Formula	System	Theory	Remark	Result
aqueous-phase Si–C scission by HF₂⁻ in the Si(OH)₃-CH₂SiH₃ cluster model of SiC or SiCO	2 further explicit waters, etchant at 1 mol/L, associative path	r2SCAN-D4/SMD//B3LYP-D4	this method missed its lab check	ΔG of the reactant complex vs. separated reactants (25 °C) 0.6 kJ/mol; Gibbs free energy of the first transition state (Si-F bond formation) relative to the separated reactants at 25 °C 53.1 kJ/mol; G_rel of the intermediate (adduct, 25 °C, separated reactants as reference) 30.5 kJ/mol; Gibbs free energy change ΔG on going from the separated reactants to the second TS (Si–C scission and hydrogen transfer) at 25 °C 139.4 kJ/mol; G_rel of the product complex (25 °C, reference: infinitely separated reactants) -91.0 kJ/mol
electron-capture-induced dissociation of vapor-phase Te(CF₃) into CF₃ and Te⁻	-	B2GP-PLYP-D3(BJ)//ωB97X-D3(BJ)	not checked against measurements	thermodynamic threshold (T = 0 K) 0.23 eV